Calculated properties

## wurtzite AlN with 8.33% Gd on the cation sublattice, (0001) film, ε_xx = ε_yy = -2%, single SQS cell (Al₄₄Gd₄N₄₈)
r2SCAN+rVV10 results
remark: not checked against measurements
basal-plane static dielectric constant at fixed strain: 8.33
c-axis static dielectric constant, strain-clamped: 9.88

## the aqueous cleavage of the Si-O bond of Si(CH3)(OH)2-OH (a cluster model of a low-k organosilicate) by F⁻, 3 further explicit waters, etchant at 1 mol/L, associative path
PBE0-D3(BJ)/SMD//B3LYP-D4 results
remark: this method missed its lab check; the change with temperature is unreliable
common logarithm of the transition-state theory (TST) rate per bond per second in 1 molar etchant at 80 °C: -1.4

## amorphous phase of In-Ga-Zn-O with 3:1:1 cation stoichiometry, H atom (of a hydroxyl; nearest O at 0.972 and 2.05 Å; its O has In at 2.18 Å (which has 6 O), In at 2.30 Å (6 O), In at 2.42 Å (5 O)) at interstitial H (charge -1; as a hydroxyl; nearest metals In at 2.7 Å, In at 2.8 Å, In at 2.9 Å, In at 3.0 Å and Zn at 3.1 Å)
r2SCAN results
remark: such values missed their lab check, which had only other elements; a learned potential made the glass; metals trap two of the electrons, and in HSE06 such forms are almost never as stable as charge +1; includes a lasting rearrangement of the glass
C_Q (e²qQ/h) of ²H: 0.275 MHz
EFG asymmetry parameter η: 0.03

## amorphous HfO2 with 6.7 OH per nm², reaction SiPh(OMe)3 → SiPh(OMe)2* + OMe* (SiPh(OMe)3 = trimethoxy(phenyl)silane), 1.19 nm² cell, gas at 10 Pa
transition-state theory on optB88-vdW//r2SCAN+rVV10 results
remark: r2SCAN+rVV10 missed its lab check on sticking probabilities; a lower path may exist; a proton moves first, over the path's highest saddle; includes a surface proton's move; one patch of a glass that a learned potential made; other bonds change too; the product can fall back, so it assumes a further step that takes 1 s
log10(net TOF / s⁻¹) at 150 °C, without competing reactions: 1.1
log10(net TOF / s⁻¹) at 250 °C, without competing reactions: -1.4
log10(net TOF / s⁻¹) at 350 °C, without competing reactions: -3.8
log10(net TOF / s⁻¹) at 450 °C, without competing reactions: -5.6